Computed values

compound	case	method	nearest surface Ru distance from adsorbate I [angstrom]
atomic I adsorbed on Ru(0001) precovered with 6.9 Cl per nm²	1.02 nm² cell	rev-vdW-DF2	2.67